Computed values

r²SCAN gives tetragonal Al₂Ti(001) surface (I4₁/amd, #141) (12.1 Å film) a density of states within about 0.2 eV of the Fermi level of 0.437 states/eV per atom.